{"formula": "monoclinic As2Se3", "case": "at 300 K", "xc": "r2SCAN+rVV10", "median phonon mean free path for heat conduction [nm]": 18, "median group velocity of heat-carrying phonons [km/s]": 1.5, "median lifetime of heat-carrying phonons [ps]": 12}
{"formula": "ordered Sr0.2Ca0.8Se", "sg": "C2/m", "case": "at 300 K", "xc": "r2SCAN+rVV10", "median phonon mean free path for heat conduction [nm]": 32, "median group velocity of heat-carrying phonons [km/s]": 2.4, "median lifetime of heat-carrying phonons [ps]": 14}
{"formula": "PZn", "sg": "P-1", "case": "at 600 K", "xc": "r2SCAN", "median phonon mean free path for heat conduction [nm]": 20, "median group velocity of heat-carrying phonons [km/s]": 2.9, "median lifetime of heat-carrying phonons [ps]": 7.0}
{"formula": "InAsSe", "sg": "Pnma", "case": "at 600 K", "xc": "r2SCAN+rVV10", "median phonon mean free path for heat conduction [nm]": 22, "median group velocity of heat-carrying phonons [km/s]": 1.7, "median lifetime of heat-carrying phonons [ps]": 13}
{"formula": "Ni3Mo2O8(TeO3)", "sg": "C2/m", "case": "at 600 K", "xc": "r2SCAN+U", "median phonon mean free path for heat conduction [nm]": 19, "median group velocity of heat-carrying phonons [km/s]": 2.8, "median lifetime of heat-carrying phonons [ps]": 5.9}
{"formula": "ordered Rb0.875Na0.125Si", "sg": "Pa-3", "case": "at 300 K", "xc": "r2SCAN", "median phonon mean free path for heat conduction [nm]": 16, "median group velocity of heat-carrying phonons [km/s]": 1.6, "median lifetime of heat-carrying phonons [ps]": 7.9}
{"formula": "La4N2S3", "sg": "Pnnm", "case": "at 300 K", "xc": "r2SCAN", "median phonon mean free path for heat conduction [nm]": 26, "median group velocity of heat-carrying phonons [km/s]": 2.3, "median lifetime of heat-carrying phonons [ps]": 11}
{"formula": "LiFePO4", "sg": "Pnma", "case": "at 300 K", "xc": "r2SCAN+U", "median phonon mean free path for heat conduction [nm]": 12, "median group velocity of heat-carrying phonons [km/s]": 3.4, "median lifetime of heat-carrying phonons [ps]": 3.3}
{"formula": "Ba3CaMo2O9", "sg": "C2", "case": "at 300 K", "xc": "r2SCAN+U", "median phonon mean free path for heat conduction [nm]": 16, "median group velocity of heat-carrying phonons [km/s]": 2.6, "median lifetime of heat-carrying phonons [ps]": 6.0}
{"formula": "CdN2Si", "sg": "I-42d", "case": "at 600 K", "xc": "r2SCAN", "median phonon mean free path for heat conduction [nm]": 98, "median group velocity of heat-carrying phonons [km/s]": 3.8, "median lifetime of heat-carrying phonons [ps]": 24}
{"formula": "ordered HfSe1.5S0.5", "sg": "Pmn21", "case": "at 600 K", "xc": "r2SCAN+rVV10", "median phonon mean free path for heat conduction [nm]": 26, "median group velocity of heat-carrying phonons [km/s]": 2.5, "median lifetime of heat-carrying phonons [ps]": 12}
{"formula": "KIn(CO3)2", "sg": "R-3", "case": "at 300 K", "xc": "r2SCAN", "median phonon mean free path for heat conduction [nm]": 18, "median group velocity of heat-carrying phonons [km/s]": 2.7, "median lifetime of heat-carrying phonons [ps]": 5.4}
{"formula": "Bi2IO4Tm", "sg": "P4/mmm", "case": "at 600 K", "xc": "r2SCAN", "median phonon mean free path for heat conduction [nm]": 6.8, "median group velocity of heat-carrying phonons [km/s]": 1.9, "median lifetime of heat-carrying phonons [ps]": 4.0}
{"formula": "Ca3MoO6", "sg": "R-3", "case": "at 600 K", "xc": "r2SCAN", "median phonon mean free path for heat conduction [nm]": 22, "median group velocity of heat-carrying phonons [km/s]": 3.4, "median lifetime of heat-carrying phonons [ps]": 5.9}
{"formula": "MnO6SnY2", "sg": "R3", "case": "at 600 K", "xc": "r2SCAN+U", "median phonon mean free path for heat conduction [nm]": 24, "median group velocity of heat-carrying phonons [km/s]": 3.0, "median lifetime of heat-carrying phonons [ps]": 6.6}
{"formula": "Cr3GaSe8Ti", "sg": "R3m", "case": "at 600 K", "xc": "r2SCAN", "median phonon mean free path for heat conduction [nm]": 59, "median group velocity of heat-carrying phonons [km/s]": 2.4, "median lifetime of heat-carrying phonons [ps]": 20}
{"formula": "O4SbV", "sg": "I41md", "case": "at 300 K", "xc": "r2SCAN", "median phonon mean free path for heat conduction [nm]": 99, "median group velocity of heat-carrying phonons [km/s]": 4.1, "median lifetime of heat-carrying phonons [ps]": 22}
{"formula": "Cr2Mn3O12Si3 garnet", "case": "at 600 K", "xc": "r2SCAN+U", "median phonon mean free path for heat conduction [nm]": 9.9, "median group velocity of heat-carrying phonons [km/s]": 3.7, "median lifetime of heat-carrying phonons [ps]": 2.4}
{"formula": "MnS5Sr2Y", "sg": "Cmc21", "case": "at 600 K", "xc": "r2SCAN", "median phonon mean free path for heat conduction [nm]": 6.6, "median group velocity of heat-carrying phonons [km/s]": 2.2, "median lifetime of heat-carrying phonons [ps]": 2.4}
{"formula": "ZnSnP2O7", "sg": "P-1", "case": "at 300 K", "xc": "r2SCAN", "median phonon mean free path for heat conduction [nm]": 10, "median group velocity of heat-carrying phonons [km/s]": 2.2, "median lifetime of heat-carrying phonons [ps]": 4.6}
{"formula": "Cu2FeS4Sn", "sg": "P-42m", "case": "at 300 K", "xc": "r2SCAN", "median phonon mean free path for heat conduction [nm]": 140, "median group velocity of heat-carrying phonons [km/s]": 2.3, "median lifetime of heat-carrying phonons [ps]": 57}
{"formula": "CuNb2O6", "sg": "C2", "case": "at 300 K", "xc": "r2SCAN", "median phonon mean free path for heat conduction [nm]": 7.4, "median group velocity of heat-carrying phonons [km/s]": 2.9, "median lifetime of heat-carrying phonons [ps]": 2.5}
{"formula": "defect chalcopyrite CdGa2Se4", "sg": "I-4", "case": "at 300 K", "xc": "r2SCAN+rVV10", "median phonon mean free path for heat conduction [nm]": 87, "median group velocity of heat-carrying phonons [km/s]": 1.9, "median lifetime of heat-carrying phonons [ps]": 37}
{"formula": "Ni3N", "sg": "P6322", "case": "at 300 K", "xc": "r2SCAN", "median phonon mean free path for heat conduction [nm]": 11, "median group velocity of heat-carrying phonons [km/s]": 2.5, "median lifetime of heat-carrying phonons [ps]": 5.3}
{"formula": "InLa3S6", "sg": "P21212", "case": "at 600 K", "xc": "r2SCAN", "median phonon mean free path for heat conduction [nm]": 6.9, "median group velocity of heat-carrying phonons [km/s]": 2.0, "median lifetime of heat-carrying phonons [ps]": 3.8}
{"formula": "Ba2CaFeO6", "sg": "Fm-3m", "case": "at 600 K", "xc": "r2SCAN+U", "median phonon mean free path for heat conduction [nm]": 27, "median group velocity of heat-carrying phonons [km/s]": 2.9, "median lifetime of heat-carrying phonons [ps]": 9.7}
{"formula": "Mo3Se6Te2W", "sg": "P3m1", "case": "at 300 K", "xc": "r2SCAN+rVV10", "median phonon mean free path for heat conduction [nm]": 120, "median group velocity of heat-carrying phonons [km/s]": 2.6, "median lifetime of heat-carrying phonons [ps]": 37}
{"formula": "MgMnO6Sb", "sg": "P-31c", "case": "at 300 K", "xc": "r2SCAN+U", "median phonon mean free path for heat conduction [nm]": 28, "median group velocity of heat-carrying phonons [km/s]": 3.5, "median lifetime of heat-carrying phonons [ps]": 8.1}
{"formula": "CrVO3", "sg": "R-3", "case": "at 300 K", "xc": "r2SCAN+U", "median phonon mean free path for heat conduction [nm]": 68, "median group velocity of heat-carrying phonons [km/s]": 4.3, "median lifetime of heat-carrying phonons [ps]": 14}
{"formula": "La6O12Te", "sg": "R-3", "case": "at 600 K", "xc": "r2SCAN", "median phonon mean free path for heat conduction [nm]": 18, "median group velocity of heat-carrying phonons [km/s]": 2.7, "median lifetime of heat-carrying phonons [ps]": 7.0}
{"formula": "BaNd2S5Zn", "sg": "I4/mcm", "case": "at 300 K", "xc": "r2SCAN", "median phonon mean free path for heat conduction [nm]": 20, "median group velocity of heat-carrying phonons [km/s]": 2.4, "median lifetime of heat-carrying phonons [ps]": 6.7}
{"formula": "Ba3S5V", "sg": "Pnma", "case": "at 300 K", "xc": "r2SCAN+rVV10", "median phonon mean free path for heat conduction [nm]": 24, "median group velocity of heat-carrying phonons [km/s]": 2.1, "median lifetime of heat-carrying phonons [ps]": 11}